[Boltzmann equation in PET-MAD, on a structure that the potential relaxed and DFT didn't, with Mg's mass set to 65.4] Mg2TeO5 in C2/c, temperature: 300, mass of: Mg, mass: 65.4: coherence fraction κC/κL at room temperature (MLIP, BTE, one element's mass changed) = 4.49 %, relative contribution of four-phonon processes to the scattering of heat-carrying modes at room temperature, from the Boltzmann transport equation with a machine-learned potential and one element's atomic mass modified = 5.3 %, Λ50 at room temperature (phonon BTE, MLIP, mass of one element changed) = 43.2 nm, κL along a at room temperature (MLIP + BTE, one element's mass changed) = 7.37 W m-1 K-1, κph,b (300 K, BTE with an ML potential, modified mass for one atomic species) = 7.34 W m-1 K-1, lattice thermal conductivity along the c axis at room temperature (BTE, machine-learning potential) with the atomic mass of one element changed = 9.17 W m-1 K-1
[G₀W₀@r²SCAN] Li₃YS₃ in R-3, gap: G0W0, wavelength: 193, thickness: 500: calculated G0W0 band gap to which the spectrum is shifted = 4.85 eV